Calculations on Pd_Hf in m-HfO2 (q = -2) with DFT-r2SCAN (remark: such values missed their lab check) yield an initial-state O 1s BE shift vs. pristine bulk (one atom, 3.2 Å from defect center) of -0.32 eV. Calculations on Mg on Zn's site next to Sn on In's site in InGaZnO4 [P2/m] (Ga and Zn ordered in rows, charge +1, on the In site with 6 O at 2.17 to 2.23 Å) with DFT-r2SCAN (remark: such values missed their lab check) yield an O 1s BE shift vs. defect-free bulk in the initial-state approximation (single atom 3.1 Å from the defect centre, higher-valued of 2 environments at this distance) of 0.63 eV, an O 1s binding energy shift from the defect-free crystal in the initial-state approximation, for one atom 3.8 Å from the defect centre (lower value of 2 site types at this distance) of 0.31 eV and an O 1s BE shift vs. defect-free bulk in the initial-state approximation (single atom 3.8 Å from the defect centre, higher-valued of 2 environments at this distance) of 0.65 eV. With DFT-r2SCAN, we obtain for Al on Zr's site in monoclinic ZrO2 [P21/c] (charge -1) (remark: such values missed their lab check) an initial-state O 1s BE shift vs. pristine bulk (one atom, 3.7 Å from defect center) of -0.12 eV. Calculations on Ag_Zn-S_O in wurtzite ZnO [P63mc] (q = -1) with DFT-r2SCAN (remark: such values missed their lab check) yield a mean O 1s BE shift vs. defect-free bulk in the initial-state approximation (2 atoms 2.7 Å from the defect centre, lower-valued of 2 groups at this distance) of -0.99 eV, an O 1s BE shift vs. defect-free bulk in the initial-state approximation (single atom 2.7 Å from the defect centre, higher-valued of 2 environments at this distance) of -0.89 eV, an initial-state O 1s BE shift vs. pristine bulk (one atom, 3.2 Å from defect center) of -0.36 eV, a ΔEB(O 1s) relative to the perfect crystal (initial state, mean of 2 atoms 4.4 Å from the defect centre) of -0.26 eV, an initial-state O 1s BE shift vs. pristine bulk (one atom, 5.0 Å from defect center) of -0.52 eV and an initial-state O 1s BE shift vs. pristine bulk (one atom, 5.3 Å from defect center) of -0.47 eV. With DFT-r2SCAN, we obtain for Mg_Si-K_i in alpha-quartz SiO2 (q = -1) (remark: such values missed their lab check) an O 1s BE shift vs. defect-free bulk in the initial-state approximation (single atom 3.8 Å from the defect centre, higher-valued of 2 environments at this distance) of -0.17 eV, an initial-state Si 2p BE shift vs. pristine bulk (one atom, 3.9 Å from defect center) of -0.36 eV, an initial-state O 1s BE shift vs. pristine bulk (one atom, 3.9 Å from defect center) of -0.14 eV, an initial-state Si 2p BE shift vs. pristine bulk (one atom, 4.0 Å from defect center) of -1.87 eV and an initial-state Si 2p BE shift vs. pristine bulk (one atom, 4.4 Å from defect center) of -0.14 eV. Calculations on N_O-V_O in HfZrO4 [Pc] (orthorhombic (polar), alternating (001) atomic layers of Hf and Zr, defect charge -1, site 1 bond lengths O–Hf 2.12–2.24 Å (×2) and O–Zr 2.15–2.26 Å (×2), site 2 bond lengths O–Hf 2.13–2.25 Å (×2) and O–Zr 2.13–2.26 Å (×2)) with DFT-r2SCAN (remark: such values missed their lab check) yield an initial-state O 1s BE shift vs. pristine bulk (one atom, 2.7 Å from defect center) of -0.22 eV, an initial-state O 1s BE shift vs. pristine bulk (one atom, 2.8 Å from defect center) of -0.10 eV, an initial-state O 1s BE shift vs. pristine bulk (one atom, 2.9 Å from defect center) of -0.16 eV, a ΔEB(O 1s) relative to the perfect crystal (initial state, mean of 2 atoms 3.0 Å from the defect centre) of -0.04 eV, an initial-state O 1s BE shift vs. pristine bulk (one atom, 3.1 Å from defect center) of -0.17 eV and an initial-state O 1s BE shift vs. pristine bulk (one atom, 3.3 Å from defect center) of -0.17 eV. Calculations on Zn_In-H_i in bixbyite In2O3 [Ia-3] (0 charge state, on the indium site with 6 oxygen neighbors between 2.13 and 2.23 Å) with DFT-r2SCAN (remark: such values missed their lab check) yield an initial-state O 1s BE shift vs. pristine bulk (one atom, 4.0 Å from defect center) of 0.19 eV, an O 1s binding energy shift from the defect-free crystal in the initial-state approximation, for one atom 4.1 Å from the defect centre (lower value of 2 site types at this distance) of 0.04 eV and an O 1s BE shift vs. defect-free bulk in the initial-state approximation (single atom 4.1 Å from the defect centre, higher-valued of 2 environments at this distance) of 0.19 eV. With DFT-r2SCAN, we obtain for F_O-Zn_Sn in tetragonal rutile SnO2 (q = -1) (remark: such values missed their lab check) an initial-state O 1s BE shift vs. pristine bulk (one atom, 2.1 Å from defect center) of -0.79 eV, a ΔEB(O 1s) relative to the perfect crystal (initial state, mean of 2 atoms 2.3 Å from the defect centre) of -0.98 eV, an initial-state O 1s BE shift vs. pristine bulk (one atom, 2.5 Å from defect center) of -1.18 eV, an initial-state O 1s BE shift vs. pristine bulk (one atom, 3.1 Å from defect center) of -0.20 eV, an O 1s binding energy shift from the defect-free crystal in the initial-state approximation, for one atom 3.2 Å from the defect centre (lower value of 2 site types at this distance) of -1.12 eV and an O 1s BE(defective) − BE(pristine), initial state only, 3-atom mean for the higher-valued of 2 kinds of site at 3.2 Å from the defect centre of -0.21 eV. With DFT-r2SCAN, we obtain for Cl_O-F_O in sapphire (Al2O3) (q = 0) (remark: such values missed their lab check) an O 1s binding energy shift from the defect-free crystal in the initial-state approximation, for one atom 2.4 Å from the defect centre (lower value of 2 site types at this distance) of -1.14 eV, an O 1s BE shift vs. defect-free bulk in the initial-state approximation (single atom 2.4 Å from the defect centre, higher-valued of 2 environments at this distance) of -0.26 eV, an initial-state O 1s BE shift vs. pristine bulk (one atom, 2.7 Å from defect center) of 0.42 eV, an O 1s binding energy shift from the defect-free crystal in the initial-state approximation, for one atom 3.2 Å from the defect centre (lower value of 2 site types at this distance) of -0.06 eV, an O 1s BE shift vs. defect-free bulk in the initial-state approximation (single atom 3.2 Å from the defect centre, higher-valued of 2 environments at this distance) of 0.09 eV and an O 1s binding energy shift from the defect-free crystal in the initial-state approximation, for one atom 3.3 Å from the defect centre (lower value of 2 site types at this distance) of -0.87 eV. With DFT-r2SCAN, we obtain for Ga_i in beta-Ga2O3 (q = +1) (remark: such values missed their lab check) an initial-state O 1s BE shift vs. pristine bulk (one atom, 4.7 Å from defect center) of 0.74 eV.